Calculated properties

O11 Sm2 Te4 in C2/c
functional: r²SCAN
electron band mass: 2.00 m_0

Ca1 F5 Ir1 in C2/c
functional: r²SCAN
electron band mass: 1.70 m_0

NaI·2H2O in P-1
functional: r²SCAN+rVV10
electron band mass: 0.40 m_0

Ca5 Cl1 Cr3 O12 in P63
functional: r²SCAN+U
electron band mass: 17.00 m_0